formula & space group & method & calculated band gap [eV] \\
\hline
orthorhombic MgScZnGa & Pmmm & HISS & 0.00 \\